Calculations on the gas-phase reaction Zr(NMe2)3(NEt2) → Zr(NMe2)2(NEt2) + NMe2 with PBE0-D3(BJ) yield a d(Zr-N) to the leaving ligand in the reactant of 2.058 Å, a total Mayer-Wiberg bond order to the leaving ligand of 0.92, a relaxed stretching force constant of the bond being broken of 265 N/m, a net Bader charge on the leaving group in the reactant of -0.60 e and an electronic dissociation energy to unrelaxed fragments of 385 kJ mol⁻¹.

With PBE0-D3(BJ), we obtain for the gas-phase reaction ZrH(NMe2)3 → ZrH(NMe2)2 + NMe2 a d(Zr-N) to the leaving ligand in the reactant of 2.029 Å, a total Mayer-Wiberg bond order to the leaving ligand of 1.02, a relaxed stretching force constant of the bond being broken of 294 N/m, a net Bader charge on the leaving group in the reactant of -0.56 e and an electronic dissociation energy to unrelaxed fragments of 407 kJ mol⁻¹.

With PBE0-D3(BJ), we obtain for the gas-phase reaction Zr(NMe2)3(NEtMe) → Zr(NMe2)3 + NEtMe a d(Zr-N) to the leaving ligand in the reactant of 2.048 Å, a total Mayer-Wiberg bond order to the leaving ligand of 0.95, a relaxed stretching force constant of the bond being broken of 270 N/m, a net Bader charge on the leaving group in the reactant of -0.59 e and an electronic dissociation energy to unrelaxed fragments of 398 kJ mol⁻¹.